DFT results

Within r2SCAN+rVV10, C9H11N3O2S [Cc, #9] is found to have an electron occupation of the 2p subshell per carbon atom of 2.6, a band center ε_2p − E_VBM of occupied C states of -5.59 eV, an electron occupation of the 1s subshell per hydrogen atom of 0.6, a band center ε_1s − E_VBM of occupied H states of -6.69 eV, an electron occupation of the 2p subshell per oxygen atom of 4.6 and a band center ε_2p − E_VBM of occupied O states of -5.55 eV.

Within r2SCAN+U+rVV10, C5H6N2NiO6 [P-1, #2] is found to have an electron occupation of the 2p subshell per nitrogen atom of 3.4, a band center ε_2p − E_VBM of occupied N states of -5.50 eV, an electron occupation of the 1s subshell per hydrogen atom of 0.4 and a band center ε_1s − E_VBM of occupied H states of -7.47 eV.

Within r2SCAN meta-GGA, Hf8C3N3S2 [P-3m1, #164] is found to have an electron occupation of the 3p subshell per sulfur atom of 4.5 and a sulfur 3p band centre (filled states only, Fermi level at zero) of -5.88 eV.

Within r2SCAN meta-GGA, AuY4Ge8 [Pmm2, #25] is found to have an electron occupation of the 4p subshell per germanium atom of 2.8 and a germanium 4p band centre (filled states only, Fermi level at zero) of -2.97 eV.

ZnIrRhZr [F-43m, #216] was studied in r2SCAN meta-GGA, where its electron occupation of the 3d subshell per zinc atom equals 10 and its zinc 3d band centre (filled states only, Fermi level at zero) equals -7.32 eV.

Pd9ScCa2 [P4/mmm, #123] was studied in r2SCAN meta-GGA, where its electron occupation of the 3d subshell per scandium atom equals 1.7, its scandium 3d band centre (filled states only, Fermi level at zero) equals -2.68 eV, its electron occupation of the 4d subshell per palladium atom equals 9.5 and its palladium 4d band centre (filled states only, Fermi level at zero) equals -2.41 eV.

Within r2SCAN meta-GGA, Sc2RhSn [P4/mmm] is found to have an electron occupation of the 5p subshell per tin atom of 3.0 and a tin 5p band centre (filled states only, Fermi level at zero) of -3.16 eV.

Ti2GeC [R-3m, #166] was studied in r2SCAN meta-GGA, where its electron occupation of the 3d subshell per titanium atom equals 2.8, its titanium 3d band centre (filled states only, Fermi level at zero) equals -2.85 eV, its electron occupation of the 4s subshell per germanium atom equals 1.5, its germanium 4s band centre (filled states only, Fermi level at zero) equals -8.93 eV, its electron occupation of the 4p subshell per germanium atom equals 2.9 and its germanium 4p band centre (filled states only, Fermi level at zero) equals -3.35 eV.